Computed values

Q: What does PBEsol give for the (001) surface of Li2In3Ge3 [I-4m2]?
A: The surface energy is 0.7 J/m2.

Task: estimate the r2SCAN result for a (001) slab of Ga$_{4}$Ge$_{3}$O$_{12}$ [C2/m].
Answer: surface energy 1.0 J/m2

Q: What does r2SCAN give for the (110) surface of CsRbZnPb [Pnma]?
A: The surface energy is 0.2 J/m2.

Task: estimate the r2SCAN+rVV10 result for a (0001) slab of Sb$_{6}$Te$_{13}$ [R$\bar{3}$m].
Answer: surface energy 0.2 J/m2

Task: estimate the r2SCAN result for a (011) slab of ScNiZn [Cmcm] (spin polarization neglected).
Answer: surface energy 1.6 J/m2

Task: estimate the r2SCAN+rVV10 result for a (221) slab of TiNb$_{2}$ [P2$_{1}$/m].
Answer: surface energy 2.5 J/m2

Task: estimate the r2SCAN result for a (111) slab of ScZrPd$_{6}$ [Fm$\bar{3}$m].
Answer: surface energy 1.8 J/m2

Q: What does r2SCAN give for the (001) surface of Li2Sc3Mg2Ni4Zn3Sb7 [I-4m2] (no spin)?
A: The surface energy is 0.6 J/m2.

Q: What does r2SCAN+rVV10 give for the (01-12) surface of YBiSe2 [R-3m]?
A: The surface energy is 0.2 J/m2.

Q: What does r2SCAN give for a (100) slab of rock-salt ScSe [Fm$\bar{3}$m]?
A: The surface energy is 0.4 J/m2.

Task: estimate the r2SCAN+rVV10 result for a (210) slab of In$_{3}$S$_{4}$ [Fd$\bar{3}$m].
Answer: surface energy 0.3 J/m2

Q: What does r2SCAN give for the (013) surface of TaNiOs [Pnma] (no spin)?
A: The surface energy is 2.7 J/m2.

Q: What does r2SCAN give for a (102) slab of Ge$_{3}$SiO$_{8}$ [P2$_{1}$/c]?
A: The surface energy is 1.3 J/m2.

Q: What does r2SCAN give for the (210) surface of InGeTaO6 [P42nm]?
A: The surface energy is 1.4 J/m2.

Q: What does r2SCAN+rVV10 give for a (201) slab of NO$_{2}$F [Cmcm]?
A: The surface energy is 0.1 J/m2.

Task: estimate the r2SCAN result for a (101) slab of KBa$_{3}$O$_{2}$ [Pmmn].
Answer: surface energy 0.2 J/m2

Task: estimate the r2SCAN result for a (11$\bar{2}$) slab of Sm$_{2}$Au$_{9}$Al$_{3}$ [C2/c].
Answer: surface energy 1.1 J/m2

Task: estimate the r2SCAN+rVV10 result for the (120) facet of orthorhombic HgBeTe₂ [Pna2₁].
Answer: surface energy 0.3 J/m2

Q: What does LDA give for a (20$\bar{1}$) slab of Mo$_{3}$C$_{2}$ [C2/m]?
A: The surface energy is 2.8 J/m2.

Q: What does r2SCAN give for a (210) slab of KSr$_{3}$Ta$_{4}$O$_{12}$ [P4/mmm]?
A: The surface energy is 1.3 J/m2.

Q: What does r2SCAN+rVV10 give for a (110) slab of Ag$_{2}$AuTaTe$_{4}$ [P$\bar{4}$2m]?
A: The surface energy is 0.5 J/m2.

Q: What does r2SCAN+rVV10 give for a (111) slab of CsGeTe$_{2}$ [P2$_{1}$/c]?
A: The surface energy is 0.3 J/m2.

Task: estimate the r2SCAN result for a (12$\bar{3}$2) slab of Ba$_{3}$Bi$_{3}$TaO$_{12}$ [R$\bar{3}$m].
Answer: surface energy 0.7 J/m2

Q: What does r2SCAN give for a (211) slab of RuBe$_{3}$ [I4/mmm]?
A: The surface energy is 2.6 J/m2.